First-principles data

r2SCAN+rVV10 run on amorphous Al0.51Si0.39K0.1O1.59 (remark: a learned potential made the glass) finished: mass density = 2.52 g/cm³